Q: What does HSE give for the Si$_\text{Ga}$-V$_\text{Ga}$ associate in GaP (gallium phosphide) (charge 0, spin 1, about Cs symmetry, nucleus: P with 1 Si at 2.23 Å and 2 Ga at 2.38 Å, 3.69 Å from the atom with the most spin) (remark: rough, as it's sensitive to the k-mesh; the isotropic part lacks core polarization)?
A: The ³¹P A-tensor principal component of least magnitude is 38.6 MHz, the ³¹P principal hyperfine coupling constant (intermediate in magnitude) is 40.9 MHz and the strongest principal phosphorus-31 hyperfine coupling is 67.1 MHz.